Computed values

compound & theory & remark & electron barrier [eV] & hole barrier [eV] \\
\hline
Nb$_{3}$Sn/Si(001) & r2SCAN with HSE06 band edges & this method failed its lab check & 0.29 & 0.83 \\
HfOs on AlN(000-1) & r2SCAN with HSE06 band edges & this method failed its lab check & 2.55 & 3.06 \\
GaAs covered by Mg$_{0.6}$Ti$_{0.4}$O$_{1.4}$ & r2SCAN with hybrid band edges & a learned potential made the glass; this method failed its lab check & 1.76 & 2.858 \\
LaRh$_{2}$/c-BN(110) & r2SCAN with HSE06 band edges & this method failed its lab check & 2.24 & 3.54 \\